formula	space group	system	observed	theory	remark	result
In3Al4P4As3	R3m	-	-	optB86b-vdW	doubtful: it includes the strain energy of another functional's geometry	heat of formation -0.4 eV/atom
ZrO2	P42/nmc	-	thermal conductivity 2.5 W/(m K) (tetragonal, ceramic, 293 K, Y2O3-stabilised (Y-TZP))	r2SCAN meta-GGA	-	lowest optical phonon frequency at Γ (imaginary shown as negative) 102.0 1/cm; orientation-averaged phonon thermal conductivity at 300 K 5.405 W m⁻¹ K⁻¹; lattice thermal conductivity κ_L along c at 300 K 4.301 W m⁻¹ K⁻¹; directionally averaged lattice thermal conductivity at 300 K without isotope scattering 5.423 W m⁻¹ K⁻¹
YTi3	P63/mmc	-	-	HSE06 hybrid DFT	-	computed band gap E_g 0.0 eV
paramontroseite VO2	-	strained +5.4% in shear between [001] and [100]	-	r2SCAN meta-GGA	-	lowest optical phonon frequency at Γ (imaginary shown as negative) 60.21 1/cm